* ScGaAl2N4 (space group P-42m), uniaxial strain ∥ [001]: -1.5%: hybrid DFT (HSE06) calculated minimum direct energy gap 4.693 eV
* wolframite InTaO4 (space group P2/c): HSE12s calculated minimum direct energy gap 5.929 eV
* Ti2Ir2BiSb (space group P-4m2), using the Hf2Ir2BiSb cell parameters: B3PW91 calculated minimum direct energy gap 1.798 eV
* Be6S5O (space group P31m), (0001) in-plane biaxial strain of +1.6%: mBEEF calculated minimum direct energy gap 4.741 eV
* Sc2SiGeTe6 (space group R3): HSE06+D3(BJ) calculated minimum direct energy gap 1.516 eV, directionally averaged hole effective mass (harmonic mean) 0.322 m0, arithmetic mean of the Voigt and Reuss shear moduli 23.67 GPa, Hill-averaged Young's modulus 57.57 GPa, C11 88.39 GPa, C12 18.93 GPa
* RbGeAs (space group P3m1): PBEsol+D3 calculated minimum direct energy gap 0.373 eV
* AsPO4 (space group Cmcm): hybrid DFT (HSE06) calculated minimum direct energy gap 5.617 eV
* YLiSSe (space group Cmm2): evGW0@PBEsol calculated minimum direct energy gap 3.360 eV